## the gas-phase reaction HfCl4 + NH3 → HfCl3(NH2) + HCl
PBE0-D3(BJ) results
remark: not checked against measurements
reaction entropy at 298 K and 1 bar: 22 J/(mol K)

## gas-phase protolysis MnCp2 + HBr → MnCpBr + CpH
ωB97X-D3(BJ) results
remark: a ground state's spin is unsure
reaction entropy at 298 K and 1 bar: 15.4 J/(mol K)
zero-point contribution to the reaction enthalpy: 13.6 kJ/mol

## gas-phase silylation Pt(MeCp)(CH3)3 + SiH4 → Pt(MeCp)(SiH3)(CH3)2 + CH4
ωB97X-D3(BJ) results
reaction entropy at 298 K and 1 bar: -6.8 J/(mol K)

## gas-phase ligand exchange between MoI$_{4}$ and Zn(C$_{2}$H$_{5}$)$_{2}$ to form Mo(C$_{2}$H$_{5}$)I$_{3}$ and Zn(C$_{2}$H$_{5}$)I
ωB97X-D3(BJ) results
reaction entropy at 298 K and 1 bar: 9.5 J/(mol K)
zero-point contribution to the reaction enthalpy: 0.2 kJ/mol

## gas-phase reaction Sn(OH)$_{3}$Cl + H$_{2}$O → Sn(OH)$_{4}$ + HCl
ωB97X-D3(BJ) results
reaction entropy at 298 K and 1 bar: -17.6 J/(mol K)
zero-point contribution to the reaction enthalpy: -6.1 kJ/mol

## gas-phase abstraction Nb(N(CH$_{3}$)$_{2}$)5 + OH → Nb(CH$_{3}$NCH$_{2}$)(N(CH$_{3}$)$_{2}$)4 + H$_{2}$O
ωB97X-D3(BJ) results
reaction entropy at 298 K and 1 bar: 37.8 J/(mol K)
zero-point contribution to the reaction enthalpy: -2.6 kJ/mol

## the gas-phase silylation GeH4 + SiHCl3 → GeH3SiCl3 + H2
ωB97X-D3(BJ) results
reaction entropy at 298 K and 1 bar: -17.2 J/(mol K)
zero-point contribution to the reaction enthalpy: -12.2 kJ/mol

## gas-phase ligand exchange between RhHF$_{5}$ and BH$_{3}$ to form RhH$_{2}$F$_{4}$ and BH$_{2}$F
ωB97X-D3(BJ) results
remark: a species has a lower, rearranged form; a species is a high-lying quartet, not what would really form
reaction entropy at 298 K and 1 bar: 22.2 J/(mol K)
zero-point contribution to the reaction enthalpy: -11.1 kJ/mol

## gas-phase ligand exchange Co(Me-amd)2 + Al(CH3)3 → Co(Me-amd)(CH3) + Al(Me-amd)(CH3)2, Me-amd: N,N'-dimethylacetamidinate
ωB97X-D3(BJ) results
reaction entropy at 298 K and 1 bar: 12.0 J/(mol K)
zero-point contribution to the reaction enthalpy: 2.9 kJ/mol

## gas-phase protolysis Ru(acac)2(CO)2 + N2H4 → Ru(NH2NH)(acac)(CO)2 + Hacac, Hacac: acetylacetone (enol), acac: acetylacetonate
ωB97X-D3(BJ) results
reaction entropy at 298 K and 1 bar: 26.0 J/(mol K)
zero-point contribution to the reaction enthalpy: 1.2 kJ/mol

## gas-phase reaction AlFI$_{2}$ + HI → AlI$_{3}$ + HF
ωB97X-D3(BJ) results
reaction entropy at 298 K and 1 bar: -15.7 J/(mol K)
zero-point contribution to the reaction enthalpy: 6.1 kJ/mol

## gas-phase ligand exchange Hf(N(CH3)2)4 + Zn(C2H5)2 → Hf(N(CH3)2)3(C2H5) + Zn(N(CH3)2)(C2H5)
ωB97X-D3(BJ) results
reaction entropy at 298 K and 1 bar: 12.0 J/(mol K)
zero-point contribution to the reaction enthalpy: 0.6 kJ/mol